First-principles data

crystal, space group, system, method, maximum first-shell Sn–neighbour separation r_max [Å], average Poisson strain [%]
Ag10 Cu2 Sb1 Sn3, "Pm, monoclinic", -0.8% uniaxial strain along [010], r²SCAN, 3.101, 0.336